Crystal & Space group & System & Theory & Remark & Result \\
\hline
monoclinic ZrO$_2$ & P2$_1$/c & chlorine–gallium defect pair (Cl$_\text{O}$–Ga$_\text{Zr}$), charge -1, spin 1/2, on the O site with 3 Zr at a mean 2.09 Å, about C1 symmetry, nucleus: Zr with 6 O at 2.12 to 2.29 Å and 1 Cl at 2.51 Å, with the most spin & DD-PBE0 on HSE06 geometries & not checked against measurements; this charge is never the stable one & quadrupole coupling eQVzz/h of ⁹¹Zr -20.6 MHz \\
ordered Hf$_{0.5}$Zr$_{0.5}$O$_2$ & Pc & gallium–tungsten defect pair (Ga$_\text{Hf}$–W$_\text{Hf}$), polar orthorhombic phase, Hf and Zr in alternate (001) planes, charge 0, spin 1/2, about C1 symmetry, nucleus: Zr with 7 O at 2.06 to 2.27 Å, 3.39 Å from the atom with the most spin & hybrid DFT (HSE06) & not checked against measurements & quadrupole coupling eQVzz/h of ⁹¹Zr 30.8 MHz; field-gradient asymmetry η 0.60 \\